Calculated properties

We ran r²SCAN on the (100) Ga3 Ni2 Pr1 surface (Cmcm, No. 63) and found that its r2SCAN-calculated energy of nondissociative adsorption of NH₃ is -0.85 eV.

We ran r2SCAN, against HSE06's band edges on the Na interstitial (Naᵢ) in Bi3 O6 Sc1 (R3̄, No. 148) and found that its donor level below the CBM is 0.80 eV, its acceptor transition level relative to the valence band maximum is 2.67 eV and its ionization energy of the deepest defect level, measured from the nearer band edge is 0.80 eV.

When Mn1 Sn4 Ti1 (P6₂22, No. 180) (double counting: fixed, kelvin: 600) is calculated with r2SCAN+DMFT at 600 K with a fixed double counting, paramagnetic, the DMFT spectral gap in the paramagnetic state is 0.0 eV, the maximum persistent local magnetic moment along one axis in the paramagnetic state (DMFT) is 2.80 μB and the maximum DMFT instantaneous local moment √⟨m_z²⟩ is 3.15 μB.

We ran r²SCAN on LaRh2Ge2 (I4/mmm) and found that its ΔHf is -1.0 eV per atom.

When As1 S1 Sc2 (R3̄m, No. 166) is calculated with PBEsol, the ΔHf is -1.7 eV per atom.

When Al2 As3 In1 (Cc, No. 9) is calculated with r²SCAN, the bulk elastic modulus is 69 GPa.

When SiSe2 (P21/c) is calculated with rev-vdW-DF2, the total magnetic moment per atom is 0.0 μB per atom.

When the (103) surface of Mo3Si4 (I4/mmm) is calculated with r²SCAN, the electron work function is 4.9 eV.

We ran r²SCAN on Au1 F6 Nb1 (R3̄, No. 148) and found that its atomic volume is 16 A^3/atom.

We ran r2SCAN+D4 on ordered Ta₂Se₀.₅S₀.₅ (P4mm, No. 99) and found that its atomic volume is 18 A^3/atom.

As measured, AgInO2 (α, delafossite, R-3m) has a band gap of 1.92 eV. When 2H-silver indium oxide is calculated with HSE06, the calculated bandgap energy is 1.7 eV.

We ran r²SCAN on Co2 In1 Y1 (Pmma, No. 51) (remark: the magnetic order is undecided) and found that its largest local moment is 1.92 μB, its magnetization is 0.00 T, its absolute spin polarisation at the Fermi level is 0.00 % and its min(E_non-FM) − EFM is -2 meV per magnetic atom.

We ran an optimally tuned hybrid (PBE-based) on Ba3 Lu2 O6 (I4/mmm, No. 139) and found that its tuned fraction of short-range exact exchange is 25.5 % and its spatial spread of the Wannier orbital on which the hybrid functional is tuned is 1.50 Å².

When K1 Ni2 S2 (P3̄m1, No. 164) is calculated with r²SCAN, the density is 4.17 g cm⁻³, the formation energy with respect to competing phases is 100 meV per atom, the cohesion energy is 3.89 eV per atom and the total density of states (TDOS) at EF is 0.76 per eV per atom.

When SiF4 (I-43m) is calculated with rev-vdW-DF2, the total magnetic moment per atom is 0.0 μB per atom.

When the (10-11) surface of LaIr (P63/mmc) is calculated with r²SCAN, the γ_surf is 1.2 J/m2.